First-principles data

Formula	Symmetry	System	Theory	Remark	Result
B3AlNAs3	Amm2	-	r²SCAN	-	ΔHf -0.23 eV per atom
Ge3Si2C	P3m1	neutral Ge vacancy (next to 3 Ge and 1 Si), 24-atom cell	r²SCAN	-	average outward breathing displacement of the defect's nearest neighbours -0.318 angstrom; greatest distance moved by any host atom 0.347 angstrom
VReCoPt	P2/m, no. 10	-	PBEsol	doubtful: it relaxed to a cell whose proportions differ from the given one's by over 8%	DOS near EF (about ±0.4 eV) 0.812 states/eV per atom; Hill shear modulus 166.2 GPa; E_Hill 422.3 GPa; Voigt-Reuss-Hill Poisson ratio ν_VRH 0.270; polycrystalline longitudinal sound velocity 5.785 km/s; polycrystalline shear wave velocity 3.246 km/s
LaRh2B2N	I4/mmm	-	r2SCAN+rVV10	-	calculated band-gap energy 0.00 eV
Ti4WRu3 (110) surface	P4/mmm, no. 123	10.8 Å thin film	r2SCAN+rVV10	-	work function 4.63 eV
CaMg3Al8	P3m1	Ge substituting for Al (site 4 of 4), 1 in 24	LDA	doubtful: it includes the strain energy of another functional's geometry	energy of substitution -0.07 eV
NaAg2AsO4 (100) surface	I-42m, no. 121	12.3 Å thin film	LDA	-	electron affinity χ 5.65 eV
Ir2CoZn	R3m	(11-20) surface, 8.1 Å film	HSE06	-	DOS near EF (about ±0.2 eV) 0.330 states/eV per atom; spin polarisation of the electronic states near the Fermi level -13.14 %; largest on-site spin moment 2.363 μB
Mn2TiCrTe6	R3, no. 146	Sn dopant on a Mn site (next to 6 Te and 1 Ti), 1 of 8 replaced	HISS	-	DOS near EF (about ±0.4 eV) 0.304 states/eV per atom; spin polarisation of the electronic states near the Fermi level 10.74 %; cell spin magnetic moment 6.396 μB; largest on-site spin moment 4.624 μB
FeZnSnO4	Imma, no. 74	-	r2SCAN+rVV10	-	DOS near EF (about ±0.4 eV) 0.172 states/eV per atom; spin polarisation of the electronic states near the Fermi level -89.47 %; largest on-site spin moment 3.598 μB
Mg2CdZnS4	P3m1	neutral S vacancy (site 4 of 8), 48-atom cell, from the pure elements	r²SCAN	doubtful: it includes the strain energy of another functional's geometry	energy of formation 3.54 eV
HfTeHBr	R3m, no. 160	-	LDA	-	calculated band-gap energy 1.46 eV
SrGa6 (101) surface	P4/nbm, no. 125	11.9 Å thin film	HSE06	doubtful: it includes the strain energy of another functional's geometry	E_surf 0.73 J m-2
MgZn3S3Se	P3m1, no. 156	-	HSE06	-	calculated minimum direct band gap 2.792 eV
LaMnAl3	R-3m, no. 166	Co dopant on a Mn site, 1 of 7 replaced	SCAN+rVV10	-	DOS near EF (about ±0.4 eV) 0.338 states/eV per atom
Ca3Pt4Zn7	P-1	Mg substituting for Zn (next to 3 Pt and 5 Zn), 1 in 14	PBEsol	-	energy of substitution -0.12 eV
CaCu6As2	P4/mmm	neutral B interstitial, 36-atom cell, from the pure elements	r2SCAN+SOC	doubtful: it includes the strain energy of another functional's geometry	energy of formation 1.67 eV
FePt4 (100) surface	I4/m, no. 87	6.1 Å thin film	PBEsol+DMFT	-	maximum PM-phase persistent d-shell moment 3.031 μB; instantaneous d-shell moment (maximum over sites) 3.146 μB
In3Ga3P4Sb2	Cm	-	r²SCAN	-	density ρ 4.978 g/cc; avg. NN distance rNN 2.463 angstrom; unit cell dimension a 15.54 angstrom; b 4.149 angstrom; c 9.923 angstrom; conventional unit-cell parameter β 106.1 degrees
Ca4Ag2Ga	R-3m, no. 166	-	r²SCAN	-	ΔHf -0.29 eV per atom
Co2ZrSi2	I4/mmm, no. 139	Hf dopant on a Co site, 1 of 10 replaced	HSE06	-	energy of substitution 2.39 eV
KTl2Br3	C2/m, no. 12	-	N12-SX	-	calculated widest gap in the density of states around EF 3.788 eV; calculated energy of the lowest unoccupied state relative to the highest occupied state 3.788 eV
Ti3Al (100) surface	I4/mmm, no. 139	5.9 Å thin film	LDA	doubtful: it includes the strain energy of another functional's geometry	E_surf 2.10 J m-2
Cd5ZnS2Se4	Cm, no. 8	neutral Zn interstitial, 36-site supercell	HSE06	-	calculated widest gap in the density of states around EF 0.923 eV; calculated energy of the lowest unoccupied state relative to the highest occupied state 0.083 eV
Ga2Al3BAs6	Cm, no. 8	Zn dopant on an Al site (site 3 of 3), 1 of 18 replaced	HSE06	doubtful: it includes the strain energy of another functional's geometry	energy of substitution 1.28 eV
AgInSe2	R-3m	Zn substituting for In, 14.3% Zn	PBEsol	-	DOS near EF (about ±0.4 eV) 0.401 states/eV per atom
In2GaP3	P21, no. 4	neutral vacancy on the P sublattice (next to 1 Ga and 3 In), 24-site supercell	HSE06	-	calculated widest gap in the density of states around EF 0.824 eV; calculated energy of the lowest unoccupied state relative to the highest occupied state 0.000 eV
Cd2ZnSSe2 (110) surface	Cmc21, no. 36	18.6 Å thin film	HSE06	-	avg. NN distance rNN 2.453 angstrom; slab thickness d between the centres of the outermost atoms 18.93 angstrom; separation of the closest pair of atoms 2.348 angstrom
YPdGa2 (010) surface	Cmcm, no. 63	15.0 Å thin film	vdW-DF2	-	work function 3.15 eV
TaAs2 (010) surface	C2/m, no. 12	10.1 Å thin film	MS0	-	work function 4.54 eV
Sn3O4 (100) surface	Pbam, no. 55	10.9 Å thin film	HSE06	-	electron affinity χ 4.05 eV
InGa4AlSb6	Cm, no. 8	neutral vacancy on the Sb sublattice (site 2 of 4), pure-element reservoirs, 36-atom supercell	PBEsol	doubtful	energy of formation 2.80 eV